compound; space group; system; functional; result
AgPd3O6; Cmmm; -; r2SCAN meta-GGA; "Ag 4d contribution to N(E_F) in states per eV per Ag atom 0.38; Pd 4d contribution to N(E_F) in states per eV per Pd atom 0.23; O 2p contribution to N(E_F) in states per eV per O atom 0.14"
triclinic CoPaNpS4; P-1; -; r2SCAN meta-GGA; "hull distance 78 meV/atom; cohesive energy of the solid 5.51 eV/atom; D_calc 7.23 g cm⁻³; DFT+SOC formation energy -1.591 eV/atom"
orthorhombic ordered ZrGa1.5Al1.5; Pmmm; -; r2SCAN meta-GGA; "elastic stiffness C11 181 GPa; elastic stiffness C12 80.3 GPa; elastic stiffness C13 78.9 GPa; elastic stiffness C22 172 GPa; elastic stiffness C23 75.4 GPa; elastic stiffness C33 141 GPa"
orthorhombic Ba2Ni2Au; Immm; -; r2SCAN meta-GGA; DOS at the Fermi level 0.63 per eV per atom
orthorhombic GdCuSi2; Cmcm; -; r2SCAN meta-GGA; heat of formation -0.62 eV/atom
monoclinic Ca2Ru2Si2C; C2/m; -; r2SCAN meta-GGA; V/N 17.3 Å^3/atom
monoclinic Zn3SnF8; Cm; 119Sn Mössbauer spectroscopy; r2SCAN meta-GGA; "Sn isomer shift relative to CaSnO3 or SnO2 3.46 mm/s; Sn quadrupole splitting 2.06 mm/s; electric field gradient V_zz at Sn -24.9 ×10²¹ V/m²; quadrupole asymmetry parameter for tin 0.07"
monoclinic RbPtPb; C2/m; -; r2SCAN meta-GGA; calculated band gap including spin-orbit coupling 0.00 eV
hexagonal HfZrNi4Al2; P-6m2; -; r2SCAN meta-GGA; DOS at the Fermi level 0.67 per eV per atom
CuAl; P4/mmm; -; r2SCAN meta-GGA; "imaginary part of the interband dielectric function at 3 eV 12; imaginary part of the interband dielectric function at 5 eV 5.2"
PdGa2Br6Cl2; C2/m; -; r2SCAN+rVV10; heat of formation -0.88 eV/atom
Tb5DyN6; C2/m; -; r2SCAN meta-GGA; energy offset between the first and second valence bands 0.00 eV